Calculated properties

Formula  Space group  System  Theory  Result
TiSSe  -  sheet, +2.4% uniaxial strain in its plane, at right angles to a shortest lattice vector, other dimensions held  DFT-PBEsol  E_strain 4.167 meV atom⁻¹; 2D uniaxial stress σ (positive in tension) 1.687 N/m
Hf₂GeSiO₈  I-4m2, tetragonal  at the lattice parameters of Hf₂SnSiO₈  DFT-PBE  CBM effective mass 0.52 m₀